Calculated properties

At the LAK level, SrCu2Sn2 [C2/m] (r2SCAN structure, axes b < c < a) shows a product of bulk resistivity and electron mean free path ρ$_{0λ}$ (constant λ, conductivity averaged over directions) of 15.7 ×10⁻¹⁶ Ω m². At the DFT-HSE06 level, Pt3Si [Pnma] (r2SCAN structure, axes c < a < b) shows a (ρ₀λ)_a, constant mean free path of 36.2 ×10⁻¹⁶ Ω m², a b-axis ρ₀λ figure of merit in the constant-mean-free-path approximation of 24.8 ×10⁻¹⁶ Ω m², a ρ₀λ product along c (constant mean free path approximation) of 31.5 ×10⁻¹⁶ Ω m² and a product of bulk resistivity and electron mean free path ρ$_{0λ}$ (constant λ, conductivity averaged over directions) of 30.1 ×10⁻¹⁶ Ω m². At the DFT-r2SCAN level, D022 HfGa$_{3}$ (r2SCAN structure) shows a (ρ₀λ)_a, constant mean free path of 14.5 ×10⁻¹⁶ Ω m², a ρ₀λ product along c (constant mean free path approximation) of 16.3 ×10⁻¹⁶ Ω m² and a product of bulk resistivity and electron mean free path ρ$_{0λ}$ (constant λ, conductivity averaged over directions) of 15.0 ×10⁻¹⁶ Ω m². At the DFT-r2SCAN level, MgAuGa [P$\bar{6}$2m] (r2SCAN structure) shows a (ρ₀λ)_a, constant mean free path of 15.6 ×10⁻¹⁶ Ω m², a ρ₀λ product along c (constant mean free path approximation) of 12.0 ×10⁻¹⁶ Ω m² and a product of bulk resistivity and electron mean free path ρ$_{0λ}$ (constant λ, conductivity averaged over directions) of 14.2 ×10⁻¹⁶ Ω m². According to LAK, L12 PdCu$_{3}$ [Pm$\bar{3}$m] (r2SCAN structure) has a ρ₀λ product (constant mean free path approximation) of 8.08 ×10⁻¹⁶ Ω m². At the TASK level, SrAu$_{5}$ [P6/mmm] (remark: not checked against measurements) shows a (ρ₀λ)_a, constant mean free path of 15.8 ×10⁻¹⁶ Ω m², a ρ₀λ product along c (constant mean free path approximation) of 8.37 ×10⁻¹⁶ Ω m² and a ρλ averaged over directions at constant λ of 12.2 ×10⁻¹⁶ Ω m². At the DFT-r2SCAN level, Pd5ZnP [P4/mmm] (remark: not checked against measurements) shows a (ρ₀λ)_a, constant mean free path of 17.4 ×10⁻¹⁶ Ω m², a ρ₀λ product along c (constant mean free path approximation) of 12.2 ×10⁻¹⁶ Ω m² and a ρλ averaged over directions at constant λ of 15.2 ×10⁻¹⁶ Ω m². At the r2SCAN + spin-orbit coupling level, B2 PdAl [Pm-3m] (remark: not checked against measurements) shows a ρ₀λ product (constant mean free path approximation) of 8.15 ×10⁻¹⁶ Ω m². At the DFT-HSE06 level, Y$_{5}$Si$_{3}$C [P6$_{3}$/mcm] (r2SCAN structure) shows a (ρ₀λ)_a, constant mean free path of 68.5 ×10⁻¹⁶ Ω m², a ρ₀λ product along c (constant mean free path approximation) of 15.5 ×10⁻¹⁶ Ω m² and a product of bulk resistivity and electron mean free path ρ$_{0λ}$ (constant λ, conductivity averaged over directions) of 32.0 ×10⁻¹⁶ Ω m². At the r2SCAN + spin-orbit coupling level, LaNiSi2 [Cmcm] (r2SCAN structure, axes c < a < b) shows a (ρ₀λ)_a, constant mean free path of 14.6 ×10⁻¹⁶ Ω m², a b-axis ρ₀λ figure of merit in the constant-mean-free-path approximation of 24.7 ×10⁻¹⁶ Ω m², a ρ₀λ product along c (constant mean free path approximation) of 11.7 ×10⁻¹⁶ Ω m² and a product of bulk resistivity and electron mean free path ρ$_{0λ}$ (constant λ, conductivity averaged over directions) of 15.4 ×10⁻¹⁶ Ω m². At the r2SCAN + spin-orbit coupling level, ThCr2Si2-type BaRu$_{2}$As$_{2}$ (r2SCAN structure) shows a (ρ₀λ)_a, constant mean free path of 22.9 ×10⁻¹⁶ Ω m², a ρ₀λ product along c (constant mean free path approximation) of 40.1 ×10⁻¹⁶ Ω m² and a product of bulk resistivity and electron mean free path ρ$_{0λ}$ (constant λ, conductivity averaged over directions) of 26.8 ×10⁻¹⁶ Ω m². At the DFT-HSE06 level, Cs$_{7}$O [P$\bar{6}$m2] (r2SCAN structure) shows a (ρ₀λ)_a, constant mean free path of 65.0 ×10⁻¹⁶ Ω m², a ρ₀λ product along c (constant mean free path approximation) of 65.6 ×10⁻¹⁶ Ω m² and a product of bulk resistivity and electron mean free path ρ$_{0λ}$ (constant λ, conductivity averaged over directions) of 65.2 ×10⁻¹⁶ Ω m². At the DFT-HSE06 level, LuNi [Pnma] (r2SCAN structure, axes b < c < a) shows a (ρ₀λ)_a, constant mean free path of 12.4 ×10⁻¹⁶ Ω m², a b-axis ρ₀λ figure of merit in the constant-mean-free-path approximation of 9.96 ×10⁻¹⁶ Ω m², a ρ₀λ product along c (constant mean free path approximation) of 24.3 ×10⁻¹⁶ Ω m² and a product of bulk resistivity and electron mean free path ρ$_{0λ}$ (constant λ, conductivity averaged over directions) of 13.5 ×10⁻¹⁶ Ω m². According to DFT-r2SCAN, TaFeP [Pnma] (r2SCAN structure, axes b < a < c) has a (ρ₀λ)_a, constant mean free path of 48.3 ×10⁻¹⁶ Ω m², a b-axis ρ₀λ figure of merit in the constant-mean-free-path approximation of 30.8 ×10⁻¹⁶ Ω m², a ρ₀λ product along c (constant mean free path approximation) of 39.6 ×10⁻¹⁶ Ω m² and a product of bulk resistivity and electron mean free path ρ$_{0λ}$ (constant λ, conductivity averaged over directions) of 38.3 ×10⁻¹⁶ Ω m². At the DFT-HSE06 level, CoPtO$_{2}$ delafossite (r2SCAN structure) shows a (ρ₀λ)_a, constant mean free path of 15.2 ×10⁻¹⁶ Ω m², a ρ₀λ product along c (constant mean free path approximation) of 12800 ×10⁻¹⁶ Ω m² and a product of bulk resistivity and electron mean free path ρ$_{0λ}$ (constant λ, conductivity averaged over directions) of 22.8 ×10⁻¹⁶ Ω m². According to LAK, B19 WIr [Pmma] (remark: not checked against measurements) has a (ρ₀λ)_a, constant mean free path of 7.12 ×10⁻¹⁶ Ω m², a b-axis ρ₀λ figure of merit in the constant-mean-free-path approximation of 7.24 ×10⁻¹⁶ Ω m², a ρ₀λ product along c (constant mean free path approximation) of 9.70 ×10⁻¹⁶ Ω m² and a ρλ averaged over directions at constant λ of 7.86 ×10⁻¹⁶ Ω m². According to r2SCAN + spin-orbit coupling, CoSb2 [Pnnm] (r2SCAN structure, axes c < a < b) has a (ρ₀λ)_a, constant mean free path of 53.8 ×10⁻¹⁶ Ω m², a b-axis ρ₀λ figure of merit in the constant-mean-free-path approximation of 58.8 ×10⁻¹⁶ Ω m², a ρ₀λ product along c (constant mean free path approximation) of 13.3 ×10⁻¹⁶ Ω m² and a product of bulk resistivity and electron mean free path ρ$_{0λ}$ (constant λ, conductivity averaged over directions) of 27.1 ×10⁻¹⁶ Ω m². At the DFT-HSE06 level, Pt$_{2}$CuIn [P4/mmm] (remark: not checked against measurements) shows a (ρ₀λ)_a, constant mean free path of 16.5 ×10⁻¹⁶ Ω m², a ρ₀λ product along c (constant mean free path approximation) of 10.2 ×10⁻¹⁶ Ω m² and a ρλ averaged over directions at constant λ of 13.7 ×10⁻¹⁶ Ω m². At the DFT-PBEsol level, LaRh3Si2 [Imma] (r2SCAN structure, axes c < a < b) shows a (ρ₀λ)_a, constant mean free path of 26.8 ×10⁻¹⁶ Ω m², a b-axis ρ₀λ figure of merit in the constant-mean-free-path approximation of 44.1 ×10⁻¹⁶ Ω m², a ρ₀λ product along c (constant mean free path approximation) of 58.7 ×10⁻¹⁶ Ω m² and a product of bulk resistivity and electron mean free path ρ$_{0λ}$ (constant λ, conductivity averaged over directions) of 39.0 ×10⁻¹⁶ Ω m². According to DFT-r2SCAN, alpha-MoSi$_{2}$ [I4/mmm] (remark: not checked against measurements) has a (ρ₀λ)_a, constant mean free path of 64.6 ×10⁻¹⁶ Ω m², a ρ₀λ product along c (constant mean free path approximation) of 50.0 ×10⁻¹⁶ Ω m² and a ρλ averaged over directions at constant λ of 58.9 ×10⁻¹⁶ Ω m². According to DFT-r2SCAN, HfRhGe [P$\bar{6}$2m] (r2SCAN structure) has a (ρ₀λ)_a, constant mean free path of 24.4 ×10⁻¹⁶ Ω m², a ρ₀λ product along c (constant mean free path approximation) of 13.4 ×10⁻¹⁶ Ω m² and a product of bulk resistivity and electron mean free path ρ$_{0λ}$ (constant λ, conductivity averaged over directions) of 19.2 ×10⁻¹⁶ Ω m². At the RPBE level, ZrAu$_{3}$ [Pmmn] (with the a axis shorter than b) (remark: not checked against measurements) shows a (ρ₀λ)_a, constant mean free path of 17.6 ×10⁻¹⁶ Ω m², a b-axis ρ₀λ figure of merit in the constant-mean-free-path approximation of 9.44 ×10⁻¹⁶ Ω m², a ρ₀λ product along c (constant mean free path approximation) of 20.7 ×10⁻¹⁶ Ω m² and a ρλ averaged over directions at constant λ of 14.2 ×10⁻¹⁶ Ω m². According to DFT-r2SCAN, C15 LuNi$_{2}$ (r2SCAN structure) has a ρ₀λ product (constant mean free path approximation) of 15.4 ×10⁻¹⁶ Ω m². According to DFT-HSE06, Ta$_{2}$CrB$_{2}$ [P4/mbm] (r2SCAN structure) has a (ρ₀λ)_a, constant mean free path of 30.0 ×10⁻¹⁶ Ω m², a ρ₀λ product along c (constant mean free path approximation) of 33.6 ×10⁻¹⁶ Ω m² and a product of bulk resistivity and electron mean free path ρ$_{0λ}$ (constant λ, conductivity averaged over directions) of 31.1 ×10⁻¹⁶ Ω m².